{"compound": "Co5Al4Si", "space_group": "P4/mmm", "method": "DFT (r2SCAN)", "3d-projected local density of states at the Fermi level per eV per cobalt atom": 0.43, "3p-projected local density of states at the Fermi level per eV per aluminum atom": 0.13, "3p-projected local density of states at the Fermi level per eV per silicon atom": 0.13}
{"compound": "SrCaLa2Te4", "space_group": "P2/m", "method": "r2SCAN+rVV10", "4d-projected local density of states at the Fermi level per eV per strontium atom": 0.33, "3d-projected local density of states at the Fermi level per eV per calcium atom": 0.26, "5d-projected local density of states at the Fermi level per eV per lanthanum atom": 1.16, "4f-projected local density of states at the Fermi level per eV per lanthanum atom": 0.17, "5s-projected local density of states at the Fermi level per eV per tellurium atom": 0.003, "5p-projected local density of states at the Fermi level per eV per tellurium atom": 0.066}